Ni dopant on the Si lattice site at the positive (interstitial) Frank partial in Si (Fd-3m) (Burgers vector 1/3⟨111⟩, line along ⟨110⟩, fault plane (111), core structure: 5/7 ring, with every atom fourfold, one defect per 15.4 Å of line) was studied in DFT-r2SCAN (remark: this method missed its lab check), where its binding energy to the dislocation (positive if they attract, Fermi level 0.16 eV above the valence band) equals 1.69 eV and its binding energy to the dislocation (positive if they attract, Fermi level 0.42 eV above the valence band) equals 1.71 eV.